symmetric tilt grain boundary in hcp Hf with tilt axis [1-210] and grain boundary plane (20-25) / r²SCAN (remark: this method missed its lab check; a lower structure may exist) / γ_GB 0.725 J/m2 / V_xs/A 0.12 Å